Computed values

formula  space group  case  method  remark  result
TiB2  P6/mmm  Hf dissolved, rich limits set by the pure elements or spontaneous vacancies, ignoring other compounds  PBEsol on r²SCAN geometries  the same calculation in r2SCAN missed its lab check; may not be converged with the cell's size; this route is in doubt  activation energy for Ti-vacancy-mediated diffusion at equilibrium under Ti-rich conditions, referenced to the most stable site 12.28 eV; equilibrium activation energy for diffusion by the Ti vacancy mechanism, relative to its most stable site (B-rich limit) 8.89 eV
TiC  Fm-3m  Sb dissolved, rich limits set by the pure elements or spontaneous vacancies, ignoring other compounds  PBEsol on r²SCAN geometries  the same calculation in r2SCAN missed its lab check; this route is in doubt  activation energy for Ti-vacancy-mediated diffusion at equilibrium under Ti-rich conditions, referenced to the most stable site 8.32 eV; equilibrium activation energy for diffusion by the Ti vacancy mechanism, relative to its most stable site (C-rich limit) 7.51 eV
TiSi  Pnma  dissolved Au, rich limits set by the pure elements or spontaneous vacancies, ignoring other compounds  r²SCAN  this method missed its lab check  activation energy for Ti-vacancy-mediated diffusion at equilibrium under Ti-rich conditions, referenced to the most stable site 9.76 eV; equilibrium activation energy for diffusion by the Si vacancy mechanism, relative to its most stable site (Ti-rich limit) 4.24 eV; equilibrium activation energy for diffusion by the Ti vacancy mechanism, relative to its most stable site (Si-rich limit) 4.93 eV; activation energy for Si-vacancy-mediated diffusion at equilibrium under Si-rich conditions, referenced to the most stable site 5.85 eV